An O atom (bonded to 1 In, 1 Ga and 1 Zn; 3.19 Å from the defect) at an O vacancy holding one H (charge +1; as H on metal; the missing O was bonded to 1 Ga and 3 Zn; nearest metals Ga at 1.9 Å, Zn at 2.1 Å, Zn at 2.7 Å, Zn at 3.3 Å and Zn at 3.4 Å) in low-density non-crystalline InGaZnO$_{4}$ (mass density 5.53 g/cm³) was studied in HSE06 on r2SCAN geometries (remark: such values missed their lab check; a learned potential made the glass), where its quadrupole coupling C_Q of ¹⁷O equals 5.26 MHz.
Within r2SCAN+rVV10, polar orthorhombic (Pca21) HfO2 with Al on 6.25% of the cation sites and compensating vacancies on 1.56% of the O sites (stress-free, one quasi-random Hf30Al2O63 cell, uniform polarization reversal with oxygen crossing the cation planes, through Pbcm) (remark: this method missed its lab check; real films switch at far lower fields) is found to have an intrinsic coercive field from the path's steepest slope (forward) of 19.2 MV/cm and an intrinsic coercive field from the path's steepest slope (backward) of 15.9 MV/cm.
Within ωB97X-D3(BJ), gaseous [InI3]2 (name: indium triiodide dimer) is found to have a zero-point energy of 0.123 eV, a lowest harmonic wavenumber of 15 cm-1 and a highest harmonic wavenumber of 261 cm-1.
orthorhombic Ni$_{3}$Sb (with the a axis shorter than b) was studied in RPBE (remark: not checked against measurements), where its ballistic conductance per area (across the (001) plane) equals 0.802 ×10¹⁵ S/m², its ballistic conductance per area (across the (100) plane) equals 0.928 ×10¹⁵ S/m², its ballistic conductance per area (across the (010) plane) equals 0.686 ×10¹⁵ S/m², its ballistic conductance per area (across the (110) plane) equals 0.867 ×10¹⁵ S/m², its ballistic conductance per area (across the (101) plane) equals 0.905 ×10¹⁵ S/m² and its ballistic conductance per area (across the (011) plane) equals 0.738 ×10¹⁵ S/m².
The reaction MoOF4 → MoF4* + O* at a full inhibitor layer of butanethiol (bound by BuSH → C4H9* + S* + ½ H2; 2.7 per nm²) on W(110) (clean surface) (1.48 nm² cell) was studied in r2SCAN+rVV10 (remark: not checked against measurements; the inhibitors move aside, over an unknown barrier), where its reaction energy (from the separated reactants to the adsorbed products) equals -2.59 eV.
Within transition-state theory on HSE06-D3(BJ)//r2SCAN+rVV10, the reaction O-H* + MoCl5 → O-MoCl4* + HCl at a full inhibitor layer of ethanol (bound by EtOH + OH* → C2H5O* + H2O; 5.4 per nm²) on amorphous Al$_{2}$O$_{3}$ with 7.2 OH/nm² (1.11 nm² cell, gas at 10 Pa) (remark: not checked against measurements; from a constrained structure, not a true saddle; one patch of a glass that a learned potential made; the slab has a lower form; with estimated vibrations) is found to have a log10 of the rate constant of the reaction from the adsorbed state in s⁻¹ (400 °C) of -2.1.
Within r2SCAN+rVV10, the reaction O-H* + SiMe3(NC4H8) → O-SiMe2(NC4H8)* + CH4 (first ligand exchange) on amorphous SiO$_{2}$ with 4.1 OH/nm² (1.45 nm² cell) (remark: one patch of a glass that a learned potential made; the reference surface relaxed to a lower form) is found to have a zero-point correction to the activation barrier (from the adsorbed state) of -0.12 eV, a zero-point correction to the transition-state energy (relative to the separated reactants) of -0.08 eV, a zero-point correction to the adsorption energy before reaction of 0.04 eV and a zero-point correction to the reaction energy (from the separated reactants to the separated products) of -0.03 eV.
SiH$_{3}$SiH$_{2}$SiH$_{2}$ adsorbed on the Cp-precovered, Ni/Si-terminated NiSi(111) surface (1.9 Cp/nm²) (1.54 nm² cell) was studied in RPBE//rev-vdW-DF2 (remark: the same calculation in rev-vdW-DF2 missed its lab check on clean surfaces), where its formation energy (against SiH4(g) and H2(g)) equals -0.11 eV.
Within optB88-vdW//rev-vdW-DF2, CHC/Ir(211) (1.09 nm² cell) is found to have a mean formation energy per adsorbate (0.9 per nm², against CH4(g) and H2(g)) of 1.64 eV, a mean formation energy per adsorbate (2.7 per nm², against CH4(g) and H2(g)) of 1.66 eV, a mean formation energy per adsorbate (3.7 per nm², against CH4(g) and H2(g)) of 1.88 eV, a mean formation energy per adsorbate (5.5 per nm², against CH4(g) and H2(g)) of 2.17 eV, a mean formation energy per adsorbate (6.4 per nm², against CH4(g) and H2(g)) of 2.37 eV and a mean formation energy per adsorbate (7.3 per nm², against CH4(g) and H2(g)) of 2.54 eV.
Within DD-r2SCAN, substitutional P on the O site in c-In$_{2}$O$_{3}$ (net spin 1 μB at charge +2 and 0 μB at charge +1) (remark: it has rearranged away from the named sites; one charge is never the lowest (negative U)) is found to have a mass-weighted displacement ΔQ between the charge states (+2/+1) of 2.63 amu^½ Å and a largest displacement of an atom between the charge states (+2/+1) of 0.13 Å.
a free monolayer of MoS2 was studied in HSE06//r2SCAN+rVV10 (remark: a thin slab's edges, which may be those of its other face), where its valence band maximum relative to the vacuum level equals -6.38 eV and its conduction band minimum relative to the vacuum level equals -4.23 eV.
Substitutional Mg on the Ta site in Ta$_{3}$N$_{5}$ (No. 63) (on the 8f site with 6 N neighbours at a mean 2.09 Å, with chemical potentials relative to the elements of -1.96 eV for Mg and -1.68 eV for Ta) was studied in r2SCAN with HSE06 band edges (remark: not checked against measurements), where its formation energy with Fermi level at valence band top (charge +1) equals 3.71 eV, its formation energy with Fermi level at valence band top (charge 0) equals 4.63 eV, its formation energy with Fermi level at valence band top (charge -2) equals 7.13 eV, its formation energy with Fermi level at valence band top (charge -3) equals 7.72 eV and its formation energy with Fermi level in mid gap equals 4.32 eV.
Within HSE06, V_O defect in the interface region of Al$_{2}$O$_{3}$ on Si(001) (3.8 Å into the amorphous Al2O3 from interface 2, the lower (001) face of Si against Al2O3, at a site bonded to 3 Al) (remark: one site in one model; a metastable level; includes a wider rearrangement of the stack; not converged with the cell's size; an unsure charge correction; a lower structure may be missing; this method missed its lab check; includes rebonding) is found to have a mass-weighted displacement ΔQ between the charge states (+2/+1) of 11.7 amu^½ Å.
Within HSE06, P21/c Hf$_{0.75}$Zr$_{0.25}$O$_{2}$ (stress-free, one quasi-random Hf24Zr8O64 cell) is found to have a mean static permittivity (at fixed strain) of 17.5, a lowest principal static permittivity (at fixed strain) of 14.7, a middle principal static permittivity (at fixed strain) of 18.0 and a highest principal static permittivity (at fixed strain) of 19.8.
trisilylamine adsorbed on hydroxylated monoclinic ZrO2(-111), with 4.5 bridging OH per nm² (coverage 0.75 per nm², intact) was studied in r2SCAN+rVV10, where its shortest bond from adsorbate N to surface Zr equals 2.50 Å, its shortest bond from adsorbate H to surface Zr equals 2.15 Å, its shortest bond from adsorbate Si to surface O equals 1.82 Å, its largest change in Si-N bond length on adsorption equals 0.182 Å and its largest change in Si-H bond length on adsorption equals 0.154 Å.
gas-phase InCl$_{2}$⁺ production via e⁻ + InCl$_{2}$(OH$_{2}$) → InCl$_{2}$⁺ + H$_{2}$O + 2e⁻ was studied in ωB97M-V//ωB97X-D3(BJ) (remark: not checked against measurements), where its thermochemical threshold energy at 0 K equals 8.73 eV.